Calculated properties

SbSBr (Pnma), on the lattice of SbSI
functional: DFT (LDA)
theoretical band gap Eg: 1.58 eV
experiment: unstrained SbSBr (Pnma): optical gap = 2.2 eV (approximate, light absorption)